Calculated properties

1. Fe3Ir8 (C2/m), (100) surface plane, 4.1 Å slab: DFT-HSE06 net magnetization 1.22 Bohr magnetons per atom
2. BaRuP (P4/nmm), (100) surface, 4.0 Å film: r²SCAN+rVV10 workfunction 3.54 eV
3. BaPtZnIn (R3m), (11-20) surface, 4.5 Å film: DFT-r2SCAN average DOS within approximately ±0.2 eV of the Fermi level 0.729 states/eV per atom
4. InGa5Te3Se3, Se_{Te}^{×} (site 1 of 3) in a sheet, 36-atom supercell: HISS E_vac − E_VBM 6.07 eV
5. ZrNbSb (Pnma): r²SCAN+D3(BJ)-ATM+SOC average DOS within approximately ±0.4 eV of the Fermi level 0.450 states/eV per atom
6. Sc2MnS4 (C2/m), Cu_{Mn}, 1/4 substitution: r²SCAN+rVV10 theoretical largest eigenvalue gap in the neighborhood of the Fermi level 1.036 eV, theoretical energy gap between occupied and unoccupied states 0.000 eV
7. YPd2Si (P63/mmc), (10-10) surface plane, 11.0 Å slab: DFT-HSE06 (remark: doubtful) average DOS within approximately ±0.2 eV of the Fermi level 0.406 states/eV per atom
8. Ga6PAs4Sb (Cm), As_{Ga}^{×} (site 6 of 6), 36-atom host supercell, chemical potentials taken from the elemental phases: PET-OMat-S (machine-learned potential) ΔE_f 1.74 eV
9. Ba2GeO2Te2 (P21/m), (010) surface plane, 9.6 Å slab: HSE03 theoretical electronic band gap 1.90 eV
10. BaSnO2 (Pmmn): r²SCAN+D3(BJ) theoretical electronic band gap 1.56 eV
11. LaAuS2 (C2/m), (010) surface, 11.5 Å film: DFT-r2SCAN mean distance to the closest neighbouring atom 2.427 Å, slab thickness between the outermost nuclei 9.239 Å, shortest nearest-neighbor distance 2.277 Å
12. Y2AsSb (R-3m), Hf_{Y}, 1/14 substitution: r²SCAN+SOC average DOS within approximately ±0.4 eV of the Fermi level 0.156 states/eV per atom